{"formula": "Lu6Ge4O17", "sg": "No. 13", "xc": "DFT (r2SCAN)", "electron occupation of the 4p subshell per germanium atom": 1.0, "VBM-referenced center of mass of the occupied Ge 4p partial DOS [eV]": -4.12, "electron occupation of the 2p subshell per oxygen atom": 5.0, "VBM-referenced center of mass of the occupied O 2p partial DOS [eV]": -2.30}
{"formula": "Sc6Pt2C", "sg": "No. 14", "xc": "DFT (r2SCAN)", "N(EF) including spin-orbit coupling [per eV per atom]": 0.81, "cohesive energy per atom with spin-orbit coupling (SOC) [eV/atom]": 5.53}
{"formula": "GaVS2", "sg": "No. 187", "xc": "DFT (r2SCAN)", "closest V–S contact distance [Å]": 2.33, "closest Ga–S contact distance [Å]": 2.59}
{"formula": "ZrTaNi6", "sg": "No. 187", "xc": "DFT (r2SCAN)", "⟨V_Bader⟩(Zr) [Å³]": 11.8, "⟨V_Bader⟩(Ta) [Å³]": 13.0, "⟨V_Bader⟩(Ni) [Å³]": 12.4}
{"formula": "Ti4NiZn5", "sg": "No. 123", "xc": "DFT (r2SCAN)", "plasma frequency ωp [eV]": 4.15, "RMS Fermi velocity [×10⁵ m/s]": 4.25, "resistivity–mean free path product (ρλ) [×10⁻¹⁶ Ω m²]": 12.8, "lowest free-carrier plasma energy [eV]": 2.94, "maximum plasma energy ħω_p [eV]": 4.63, "product of resistivity and electron mean free path along the most favourable axis [×10⁻¹⁶ Ω m²]": 10.2}
{"formula": "TcC4H6S4", "sg": "No. 12", "xc": "r²SCAN+rVV10", "hole effective mass at 5° from the c axis [m_0]": 3.4, "effective mass of holes in the b direction [m_0]": 7.2, "m* of holes at 5° from the normal to (100) [m_0]": 12}
{"formula": "YPtSn", "sg": "No. 62", "xc": "DFT (r2SCAN)", "average net Bader charge per Y atom [e]": 1.76, "average net Bader charge per Pt atom [e]": -1.80, "average net Bader charge per Sn atom [e]": 0.04}
{"formula": "C2H2AgClN2S2", "sg": "No. 19", "xc": "r²SCAN+rVV10", "elastic constant C44 [GPa]": 13.2, "elastic constant C55 [GPa]": 11.7, "elastic constant C66 [GPa]": 1.5}